First-principles data

- gas-phase reaction between MoBr4 and SiF2 yielding the insertion product Mo(SiBrF2)Br3: ωB97X-D3(BJ) d(Mo–Br) of the broken bond in the product 3.81 Å, MBO of the broken Mo–Br bond in the product 0.07, length of the new molybdenum–silicon bond in the reaction product 2.43 Å, MBO(Mo–Si) for the new bond in the product 1.03, length of the new silicon–bromine bond in the reaction product 2.20 Å, MBO(Si–Br) for the new bond in the product 1.17
- post-abstraction complex for MoBr4 + SiCl3 → MoBr3 + SiBrCl3 (gas phase), total spin 3/2: ωB97X-D3(BJ) length of the Mo–Br bond that is cleaved in the reaction 2.77 Å, Mayer bond order for the molybdenum–bromine bond that undergoes cleavage in the reaction 0.34, Si–Br distance (bond formed in the reaction) 2.21 Å, Mayer bond order of the Si–Br bond formed in the reaction 1.09